Computed values

PET-OMAD-S+D3(BJ) (machine-learned potential) run on lithium tantalum niobium oxide (Li2TaNbO6) [R3], under uniaxial strain of +4.5% in the [1-100] direction, other dimensions fixed finished: strain energy per atom = 13.05 meV atom⁻¹, uniaxial stress σ (positive in tension) = 8.499 GPa